Simulation summary

Formula; Space group; Case; Theory; Result
MgBa; P4/mmm; (101) slab, 12.1 Å thick layer; rev-vdW-DF2; vacuum work function 2.7 eV
Al₄Pd₃PtLa₂; P4̄m2; -; HISS; electronic DOS in a window of about ±0.4 eV centered on the Fermi energy 0.584 states/eV per atom
Ag₅Pd₂La₄; P2/m; (100) slab, 14.8 Å thick layer; HISS; vacuum work function 3.5 eV
MoVC2; P-3m1; (10-10) surface, 5.0 Å film; HLE17; vacuum work function 5.1 eV